First-principles data

Compound  Space group  Case  Functional  Remark  Result
Al5Ni2RhRu2  P4mm  neutral V_Ru (14-fold site), supercell of 40 atoms  r²SCAN-L  -  mean density of states in a window of roughly ±0.4 eV centred on E_F 0.415 states/eV per atom
V2HfP  Cmcm  neutral v_V, supercell of 24 atoms  DFT-PBEsol  -  mean density of states in a window of roughly ±0.4 eV centred on E_F 0.756 states/eV per atom
IrGe2  Fm-3m  -  DFT-r2SCAN  -  mean density of states in a window of roughly ±0.4 eV centred on E_F 0.413 states/eV per atom
SrScSb  P4/nmm  Mg substituting for Sc, 1 in 8  DFT-HSE06  -  mean density of states in a window of roughly ±0.4 eV centred on E_F 0.602 states/eV per atom
RuTaSi  Pnma  neutral Ru_Ta, supercell of 24 atoms  DFT-PBEsol  -  mean density of states in a window of roughly ±0.4 eV centred on E_F 0.564 states/eV per atom
AlPd6Ba2As  R-3m  In_Al, substitution level 1/4  DFT-r2SCAN  -  mean density of states in a window of roughly ±0.4 eV centred on E_F 0.347 states/eV per atom
Ru2GeSn  P4/mmm  neutral Ru vacancy, 32-atom cell  DFT-HSE06  -  mean density of states in a window of roughly ±0.4 eV centred on E_F 0.221 states/eV per atom
CaAuBi2  P4/nmm  neutral Bi-on-Au antisite, 32-atom cell  DFT-PBEsol  -  mean density of states in a window of roughly ±0.4 eV centred on E_F 0.507 states/eV per atom
Ga2Co3La  P6/mmm  Zn_Ga, substitution level 1/12  DFT-PBEsol  -  mean density of states in a window of roughly ±0.4 eV centred on E_F 1.093 states/eV per atom; degree of spin polarisation around E_F -20.38 %; total magnetic moment per cell 3.277 Bohr magnetons; highest spin moment of any atom 0.535 Bohr magnetons
NpY3Sb4  Pm-3m  -  DFT-PBEsol  doubtful  mean density of states in a window of roughly ±0.4 eV centred on E_F 1.033 states/eV per atom; NpSb–YSb mixing energy (Fm-3m endmembers as reference) 9.630 meV/atom
ordered Ta1.6Nb0.4C  P-1  -  rev-vdW-DF2  -  mean density of states in a window of roughly ±0.4 eV centred on E_F 0.318 states/eV per atom
AlPd6  R-3  -  DFT-r2SCAN  -  mean density of states in a window of roughly ±0.4 eV centred on E_F 0.992 states/eV per atom
Pt3SSe2Te3  Cm  neutral V_Se (site 2 of 2), supercell of 27 atoms  v2-sregTM  -  mean density of states in a window of roughly ±0.4 eV centred on E_F 0.339 states/eV per atom
2H-NbS2  P63/mmc  Ga_Nb, substitution level 1/8  HSE12s  -  mean density of states in a window of roughly ±0.4 eV centred on E_F 0.328 states/eV per atom
TiCo2Ni3Al4  P4mm  -  AM05  -  mean density of states in a window of roughly ±0.4 eV centred on E_F 0.672 states/eV per atom
BiZr  P213  neutral N_i, supercell of 32 atoms  DFT-r2SCAN  -  mean density of states in a window of roughly ±0.4 eV centred on E_F 0.453 states/eV per atom
In2AuBaSi  I4mm  neutral Si_Au, supercell of 25 atoms  SOGGA  -  mean density of states in a window of roughly ±0.4 eV centred on E_F 0.352 states/eV per atom
Sn3Ge8Si3  Cm  -  DFT-HSE06  -  mean density of states in a window of roughly ±0.4 eV centred on E_F 0.027 states/eV per atom
Sc4SbS2  P21/m  -  optB88-vdW  -  mean density of states in a window of roughly ±0.4 eV centred on E_F 0.623 states/eV per atom
Fe2Rh3Au3Al4  I4/mmm  -  DFT-r2SCAN  -  mean density of states in a window of roughly ±0.4 eV centred on E_F 0.436 states/eV per atom; degree of spin polarisation around E_F -37.00 %; highest spin moment of any atom 3.191 Bohr magnetons
AuNi4Tb  F-43m  neutral Ni_Au, supercell of 24 atoms  HISS  -  mean density of states in a window of roughly ±0.4 eV centred on E_F 0.277 states/eV per atom; degree of spin polarisation around E_F -3.29 %; total magnetic moment per cell 34.07 Bohr magnetons; highest spin moment of any atom 5.934 Bohr magnetons
Zr2Ti6Si7Ge  Cm  -  DFT-HSE06  -  mean density of states in a window of roughly ±0.4 eV centred on E_F 0.266 states/eV per atom
Zr11Y  P6/mmm  -  HSE12  -  mean density of states in a window of roughly ±0.4 eV centred on E_F 0.752 states/eV per atom
Zn3Au4Sc  P4/mmm  neutral V_Au, supercell of 32 atoms  DFT-HSE06  -  mean density of states in a window of roughly ±0.4 eV centred on E_F 0.310 states/eV per atom